According to RPBE ΔSCF on r2SCAN+rVV10 geometries, a surface Cu atom (bonded to H and 9 Cu; level with the adsorbate-free surface's top heavy atom; one of 3 alike) beside reacted HI (split into I (on Cu) and H (on Cu)) on bare Cu(111) (coverage 1.14 per nm²) (remark: its lab check passed, but had no case like this; other products may be lower) has a core-level Cu 2p3/2 binding energy (from the Fermi level, calibrated to one measured line) of 932.71 eV and a core-level Cu 2p3/2 binding-energy shift (relative to the substrate's own line) of -0.10 eV.